First-principles data

TiWAl [P6_3/mmc, hexagonal] / DFT-PBEsol / heat of formation: -0.2 eV atom⁻¹
Mn2Fe4Al3Sn3 [Imm2] / DFT-r2SCAN / heat of formation: 0.0 eV atom⁻¹
Sr2CaAl [P4mm, tetragonal] / DFT-PBEsol / DOS within ~0.2 eV of EF: 1.020 states/eV per atom / GH: 11.70 GPa / isotropic Young's modulus in the Voigt–Reuss–Hill (VRH) scheme: 29.41 GPa / single-crystal elastic constant C11: 35.47 GPa / single-crystal elastic constant C12: 9.29 GPa / single-crystal elastic constant C13: 16.44 GPa
SrAu5 [F-43m, cubic] / r2SCAN+rVV10 / heat of formation: -0.4 eV atom⁻¹